DFT results

r²SCAN+rVV10 predicts that Ag2CuSnS4 (I-42m, tetragonal) has a formation energy per atom of -0.29 eV atom⁻¹. rev-vdW-DF2 gives r-boron monosulfide (R-3m, rhombohedral) a formation energy per atom of -0.46 eV atom⁻¹. r2SCAN gives HeCo12Al38 (Cm, monoclinic) (treated as non-magnetic) a formation energy per atom of -0.31 eV atom⁻¹. r2SCAN gives Lu2Cu2Ga3 (Cmmm) a formation energy per atom of -0.42 eV atom⁻¹. r2SCAN predicts that BaGe7N10 (Pc, monoclinic) has a formation energy per atom of -0.29 eV atom⁻¹. r2SCAN gives BaTiTeO6 (P-31c) a formation energy per atom of -2.48 eV atom⁻¹. PBEsol predicts that Ta3Cr3N (Fd-3m, cubic) has a formation energy per atom of -0.51 eV atom⁻¹. r2SCAN predicts that Mg2Te3O8 (C2/c) has a formation energy per atom of -1.77 eV atom⁻¹. r2SCAN predicts that Mg2AlO2(BO3) (Pbam, orthorhombic) (treated as non-magnetic) has a formation energy per atom of -2.99 eV atom⁻¹. r2SCAN gives LiGeTe2 (P-1) a formation energy per atom of -0.50 eV atom⁻¹. r2SCAN gives GdNi2Sn (Fm-3m, cubic) a formation energy per atom of -0.39 eV atom⁻¹. r2SCAN predicts that La7GaNb24O72 (Cm, monoclinic) has a formation energy per atom of -3.05 eV atom⁻¹.